{"formula": "ordered Hg0.5Cd0.5S0.5Te0.25Se0.25", "sg": "P4/mmm, tetragonal", "xc": "HSE12s+SOC", "computed electronic band gap [eV]": 0.00}
{"formula": "HfTi3WC5", "sg": "R3m", "xc": "HSE", "computed electronic band gap [eV]": 0.00}
{"formula": "Lu2S2Te", "sg": "P-3m1, trigonal", "xc": "PBEsol+U+SOC", "computed electronic band gap [eV]": 1.13}
{"formula": "Cs2O (caesium oxide)", "sg": "R-3m, rhombohedral", "case": "at the lattice parameters of Rb2O", "xc": "HISS+SOC", "remark": "doubtful: it relaxed to a cell whose proportions differ from the given one's by over 8%", "computed electronic band gap [eV]": 3.14, "observed": "Cs2O (phase not stated): band gap = 2.0 eV (film, n-doped surface layer)"}